DFT results

At the r2SCAN+rVV10 with HSE06 band edges level, P4/nmm NdOBr(001) on Imma Zn2SnO4(010) [spinel (110)] (remark: 4f levels left out) shows a valence band discontinuity ΔE$_v$ (positive if higher in the film) of -1.56 eV and a conduction band discontinuity ΔE$_c$ (positive if higher in the film) of 1.12 eV.

According to r2SCAN with HSE06 band edges, crystalline CuRe deposited on a-Al$_2$O$_3$, with 2 O/nm² at the interface (remark: a learned potential made the glass; doubtful) has a p-type Schottky barrier height of 3.689 eV.

At the r2SCAN+rVV10 level, cubic SrF$_2$(110) on a body-centered cubic Nb(110) substrate (remark: this method missed its lab check) shows a film material's bulk static relative permittivity normal to the interface of 6.49 and a bulk ε$_∞$ of the film material along the surface normal of 2.18.

According to HSE06 + SOC, Al$_{0.75}$Ga$_{0.25}$Sb/Al$_{0.875}$Ga$_{0.125}$Sb grown on GaSb(001) has a conduction band discontinuity ΔE$_c$ (positive if higher in the second layer) of -0.014 eV, a valence band discontinuity ΔE$_v$ (positive if higher in the first layer) of 0.058 eV, a calculated energy gap of the first layer of 1.350 eV and a calculated energy gap of the second layer of 1.394 eV.

At the r2SCAN+rVV10 level, orthorhombic Zr$_3$AlN(021) on an orthorhombic GeAsSe(001) substrate (remark: this method failed a lab check: work of separation) shows a work of interfacial separation of 2.45 J m⁻².

At the a dielectric-dependent hybrid + SOC level, KTaO$_3$/PbTiO$_3$ grown on Ba$_{0.5}$Pb$_{0.5}$Sn$_{0.5}$Ti$_{0.5}$O$_3$(001) (remark: this method failed a lab check: barrier for electrons) shows a conduction band discontinuity ΔE$_c$ (positive if higher in the second layer) of -0.219 eV.

According to HSE06, Sn substituting for Ga at the Au(001)/GaAs(001) interface (1.56×10¹⁴ per cm²) (remark: a lone dopant may differ; an idealized interface; the same calculation in r2SCAN failed its lab check on Si and Ge) has an energy for Ga-site substitution in the GaAs interior with respect to the main interfacial site of 1.36 eV, an energy relative to the main interface site (Ga site, third atomic layer of GaAs) of 0.51 eV and an energy on the Ga site in the first atomic layer of GaAs relative to the main interface site of 0.00 eV.

At the r2SCAN level, WSi$_2$ on a Si(001) substrate, with interfacial Ga shows an interface energy per unit area of 1.64 J m⁻².